Simulation summary

## SrRuO3 (R-3c)
r²SCAN results
net magnetic moment: 0.40 μB per atom
expt.: SrRuO3 (orthorhombic perovskite, Pnma): saturation moment per atom = 0.28 μB

## alpha-calcium difluoride, $\mathrm{O_{F}}$–$\mathrm{V_{Ca}}$ pair
r²SCAN results
remark: the host may rearrange around O_F–v_Ca(-1); O_F–v_Ca can rearrange into a lower defect
transition level above valence band (-1/-2): 2.53 eV

## mercury cadmium sulfide HgCd$_{2}$S$_{3}$ (Cmc2$_{1}$, no. 36), $\mathrm{Li_{Hg}}$
r²SCAN+rVV10 with HSE06 band edges results
remark: further charges may be stable
transition level above valence band (+1/-1): 0.07 eV
transition level below conduction band (+1/-1): 1.54 eV

## CsB$_{5}$O$_{8}$ (caesium pentaborate) (P2$_{1}$/c, no. 14), (0 1 1) surface, outermost layer B, subsurface O, from the bulk band edges
r²SCAN results
electron affinity: 1.11 eV

## PuBrCl (P3m1, no. 156)
r²SCAN+rVV10 results
exfoliation energy: 14.5 meV/Å²
exfoliation energy: 62 meV/atom
layer states at Fermi level: 0.48 per eV per atom
layer step in vacuum level: 0.07 eV

## hafnium gallium antimonide Hf$_{5}$GaSb$_{3}$ (P6$_{3}$/mcm, no. 193), $\mathrm{V_{Hf}}$ (q = 0), site 4d at 1/3 2/3 0, Hf-rich
r²SCAN results
unrelaxed formation energy: 1.51 eV

## monoclinic ZrO2 (P21/c), C on O's site, site 4e at 0.43 0.17 0.66, in the growth that favours it most
r²SCAN with HSE06 band edges results
remark: further charges may be stable
formation energy with Fermi level at valence band top (charge -2): 10.96 eV

## OsBr$_{4}$ (osmium(IV) bromide) (Pbca, no. 61), (0 1 1) surface, outermost layer Br (out of OsBr$_{3}$), subsurface Br (out of OsBr$_{3}$), OsBr$_{2}$ (out of OsBr$_{3}$), Br, OsBr$_{2}$ (out of OsBr$_{3}$) and Br, from the bulk band edges
HSE results
electron affinity: 5.57 eV

## Ba$_{3}$V$_{0.5}$Nb$_{1.5}$O$_{8}$ (R-3m, no. 166), statistically disordered mixed crystal
HSE results
calculated band gap with spin-orbit coupling: 5.63 eV

## K4Er3ScO8 (R-3m), Ba on K's site, site 9e at 0.5 0 0, in the growth that favours it most
r²SCAN with HSE06 band edges results
remark: further charges may be stable
formation energy with Fermi level at valence band top (charge +1): -3.03 eV

## ordered ZnTe$_{0.75}$Se$_{0.25}$ (P-43m, no. 215), $\mathrm{Co_{Zn}}$, in the growth that favours it most
r²SCAN+rVV10 with HSE06 band edges results
formation energy with Fermi level at valence band top (charge +1): 0.92 eV
formation energy with Fermi level at valence band top (charge 0): 0.40 eV
formation energy with Fermi level at valence band top (charge -1): 1.81 eV

## barium palladium arsenide Ba$_{4}$PdAs (P2/m, no. 10)
r²SCAN+rVV10 results
nearest neighbours (Ba–Pd): 3.17 Å
nearest neighbours (Ba–As): 3.20 Å

## CsAg3Se2 (C2/m), (20-1) surface, ending in Ag over AgSe
r²SCAN+rVV10 results
outer atoms move out from slab middle (Ag): -0.61 Å

## ordered Hg$_{0.25}$Zn$_{0.75}$Se(0 1 0) slab (Pmn2$_{1}$, no. 31), outermost layer HgZnSe, subsurface Se, from the bulk band edges
HSE results
electron affinity: 4.42 eV

## gallium aluminum carbide GaAl$_{2}$C (P6$_{3}$/mmc, no. 194), (0001) surface, outermost layer Al, subsurface C
r²SCAN results
work function: 4.64 eV

## ordered W$_{0.5}$Mo$_{0.5}$S$_{2}$ (P-6m2, no. 187), $\mathrm{W_{Mo}}$, in the growth that favours it most
r²SCAN+rVV10 with HSE06 band edges results
formation energy with Fermi level at valence band top (charge 0): 0.03 eV